DFT results

Q: What does ωB97M-V//PBE0-D3(BJ) give for gaseous NiHF?
A: The E_BS − E_T (broken-symmetry singlet vs triplet) is 56.7 kJ/mol.

Task: estimate the HISS result for interstitial H near the interface of Si3N4 on the polar faces of GaN (1.8 Å into the amorphous Si3N4 from interface 2, the N face, (000-1), of GaN against Si3N4, bonded to 1 N at charge +1, bonded to 1 Si at charge -1, Fermi level at the VBM of GaN, against H2 molecules) (remark: one site in one model; the H stays a proton, with its electrons on the stack's own atoms; not checked against measurements).
Answer: formation energy of the defect with charge q = 0 0.08 eV